Formula & Case & Functional & Remark & Transition state energy (E_TS) with respect to the isolated neutral DB, gaseous H2 and a hole at the GaSb valence band edge [eV] & E_final − [E(isolated DB⁰) + E(H2, gas) + E(h⁺ at GaSb VBM)] [eV] \\
\hline
Sb_2O≡Ga• centre near the interface of Al2O3 on Ga-terminated GaSb(001) & 0.2 Å into the GaSb from interface 1, the upper cation-terminated (001) face of GaSb against Al2O3, total charge +1, reaction: Ga-H + H on an anion → bare Ga + H2 & r2SCAN meta-GGA & one path at one site in one model; not checked against measurements & 0.34 & 0.20 \\